When yttrium oxybromide (No. 12) is calculated with r2SCAN+D4, the formation energy is -3.22 eV per atom.
We ran HSE06 on K2PbO3 (Cmc21) and found that its formation energy is -1.18 eV per atom.